{"formula": "In8MgSe7", "sg": "P3m1", "case": "far pair", "xc": "r2SCAN+rVV10", "remark": "doubtful", "pair binding energy (negative = bound) [eV]": -1.284}
{"formula": "V4AlC2P", "sg": "P-6m2", "xc": "r2SCAN", "unit cell dimension a [Å]": 2.974, "unit-cell parameter c [Å]": 11.96, "D_calc [g/cm³]": 5.178, "mean nearest-neighbor separation [Å]": 2.162, "shortest interatomic distance d_min [Å]": 2.010}